When MgZnSSe (R3m) (at 0.5 GPa) is calculated with HSE06, the calculated band-gap energy is 2.77 eV. When Zr8AgAuIn2 (C2/m) is calculated with HISS, the calculated band-gap energy is 0.00 eV. When Co2N (Pnnm) (+5.4% shear strain between [010] and [100]) is calculated with HSE06 (remark: without LO-TO splitting), the highest optical phonon frequency at Γ is 700 cm-1. We ran WC on ZrNbSn (I4/mmm) (+1% biaxial strain in the (110) plane) and found that its density of states N(E) averaged over approximately EF ± 0.2 eV is 0.597 states/eV per atom. We ran r2SCAN on ZrW3B4 (Pmm2) and found that its enthalpy of formation is -0.50 eV per atom. When ScAlRu2 (Fm-3m) is calculated with LDA, the enthalpy of formation is -0.56 eV per atom. When InN (+3% shear strain between [1-100] and [0001]) is calculated with HSE12s, the calculated band-gap energy is 0.76 eV. In experiments on unstrained InN (P63mc), the band gap is 0.7 eV (300 K, direct). We ran PBE0 on ZnHg2SeTe2 (P3m1) and found that its calculated band-gap energy is 0.77 eV.